Computed values

Formula; Space group; System; Theory; Cu RMS thermal displacement per Cartesian direction at 298 K from PBEsol [angstrom]
CsAc2CuSeS3; Cmcm; element: Cu; PBEsol, harmonic; 0.164